Calculated properties

- Li2Y2I5Br3 [Cm, monoclinic]: HSE06+D3 mean nearest-neighbour (NN) distance of iodine for a coordination number of 3 2.969 Å, mean nearest-neighbour (NN) distance of bromine for a coordination number of 3 2.864 Å
- Os4Sb4Te3S [P1, triclinic]: DFT-r2SCAN (remark: doubtful: two programs disagree under PBEsol) enthalpy of formation -0.16 eV atom⁻¹
- ZrMnPt2, (100) thin film, approximately 8 Å thick, with Fe on the outermost Mn sites: DFT-HSE06 electronic density of states near the Fermi level (within about 0.2 eV) 0.334 states/eV per atom, electron spin polarization in an energy window around E_F 8.68 %, largest single-site spin moment (m_max) 4.191 μ_B
- Pt3Cu2Al10 [C2/m], neutral Al interstitial, 45-atom cell, from the pure elements: r2SCAN+SOC (remark: doubtful: it includes the strain energy of another functional's geometry) energy of formation -0.03 eV
- SrS3 [Aea2], (010) surface, 12.1 Å film: DFT-r2SCAN calculated VBM–CBM gap 1.51 eV
- Pt7Ag5 [C2/m, monoclinic], neutral Pt vacancy defect (VPt) (next to 6 Ag and 6 Pt), calculated in a cell of 36 atoms: DFT-PBEsol electronic density of states near the Fermi level (within about 0.4 eV) 0.721 states/eV per atom
- LaIrAl [Pnma, orthorhombic], neutral Al-on-La antisite defect (AlLa), calculated in a cell of 24 atoms: rev-vdW-DF2 electronic density of states near the Fermi level (within about 0.4 eV) 0.568 states/eV per atom
- AgSbSe3 [C2/m], (100) surface, 13.6 Å film: DFT (LDA) (remark: doubtful: it includes the strain energy of another functional's geometry) surface energy 0.34 J m⁻²